Sr2Ga5Ge3 [P-4m2] by DFT (r2SCAN) -> L* value 81, CIELAB red-green coordinate a* 2, yellowness (b*) -4, colour coordinate C* (CIELAB) 4
Cu₅GaP [P4/mmm] by DFT (r2SCAN) -> L* value 73, CIELAB red-green coordinate a* 2, yellowness (b*) 4, colour coordinate C* (CIELAB) 5
Ba₄BiBr₃ [Cmmm] by r2SCAN+rVV10 -> L* value 47, CIELAB red-green coordinate a* -6, yellowness (b*) -5, colour coordinate C* (CIELAB) 8
Co₃Rh₂Ga₈ [Cmmm] by DFT (r2SCAN) -> L* value 77, CIELAB red-green coordinate a* 0.00, yellowness (b*) 9, colour coordinate C* (CIELAB) 9
TiPtAl [P-62c] by DFT (r2SCAN) -> L* value 79, CIELAB red-green coordinate a* 4, yellowness (b*) -1, colour coordinate C* (CIELAB) 4
SrRhO₃ [I4/mcm] by DFT (r2SCAN) -> L* value 71, CIELAB red-green coordinate a* -3, yellowness (b*) 14, colour coordinate C* (CIELAB) 14
YScZr₂P₄ [P2/m] by DFT (r2SCAN) -> L* value 65, CIELAB red-green coordinate a* -1, yellowness (b*) -7, colour coordinate C* (CIELAB) 7
Sc₂Ni₂Zn₃ [C2/m] by DFT (r2SCAN) -> L* value 78, CIELAB red-green coordinate a* 4, yellowness (b*) 1, colour coordinate C* (CIELAB) 4
PdS [P4₂/mmc] by DFT (r2SCAN) -> L* value 75, CIELAB red-green coordinate a* -3, yellowness (b*) 3, colour coordinate C* (CIELAB) 4
SmRh6Ge4 [P-6m2] by DFT (r2SCAN) -> L* value 77, CIELAB red-green coordinate a* 2, yellowness (b*) 0.00, colour coordinate C* (CIELAB) 2
Y₃Sc₄Pd₄ [Immm] by DFT (r2SCAN) -> L* value 76, CIELAB red-green coordinate a* -2, yellowness (b*) 11, colour coordinate C* (CIELAB) 11
Mg5In2Sn [Immm] by DFT (r2SCAN) -> L* value 92, CIELAB red-green coordinate a* 0.00, yellowness (b*) 0.00, colour coordinate C* (CIELAB) 0.00
Y₃Au₄Si₂ [C2/m] by DFT (r2SCAN) -> L* value 78, CIELAB red-green coordinate a* 1, yellowness (b*) 13, colour coordinate C* (CIELAB) 13
Ba₂Pt₅Ag₅ [Pmmm] by DFT (r2SCAN) -> L* value 79, CIELAB red-green coordinate a* 0.00, yellowness (b*) 2, colour coordinate C* (CIELAB) 2
Zn₅Ga₂Al [Pbam] by DFT (r2SCAN) -> L* value 93, CIELAB red-green coordinate a* -2, yellowness (b*) -3, colour coordinate C* (CIELAB) 4
Ta₄Ir₅Ga [Pmmm] by DFT (r2SCAN) -> L* value 76, CIELAB red-green coordinate a* -1, yellowness (b*) -3, colour coordinate C* (CIELAB) 3